ordered Si1.5Ge0.5Pd in F222
functional: PET-OMat-S (machine-learned potential)
remark: doubtful: it relaxed to a cell whose proportions differ from the given one's by over 8%; without LO-TO splitting
highest-frequency Γ mode without LO–TO splitting: 415 cm⁻¹

ordered W0.5Mo0.5S0.5Te1.5 in Pmc21, +1% isotropic strain within the (001) plane
functional: vdW-DF-cx
harmonic average of the effective mass of holes over crystal directions: 1.521 mₑ

Ga2AlAs3 (gallium aluminum arsenide) in Imm2, +1.6% [010] uniaxial strain, lateral dimensions fixed
functional: PBE
harmonic average of the effective mass of holes over crystal directions: 0.096 mₑ
E_strained − E_unstrained: 2.164 meV/atom
uniaxial stress (tension positive): 1.891 GPa

MoSe2, sheet, +2.4% uniaxial strain in its plane, at right angles to a shortest lattice vector, other dimensions held
functional: HSE06@PBE
IP: 5.46 eV